| formula | symmetry | system | theory | result |
|---|---|---|---|---|
| ordered NdAl₀.₅Ga₀.₅O₃ | #148 | - | DFT-PBEsol | a-axis lattice constant 5.392 Å; c 12.96 Å; density 7.344 g/cm³; average distance from each atom to its closest neighbor 1.989 Å; distance from oxygen to the closest atom in its first coordination shell 1.891 Å; distance from oxygen to the furthest atom in its first coordination sphere 1.963 Å |
| ordered In₁.₅Ga₀.₅O₃ | #146 | under biaxial strain of +0.8% in the (10-10) plane | CHGNet 0.3.0 (machine-learned potential) | volume 12.5 Å³/atom |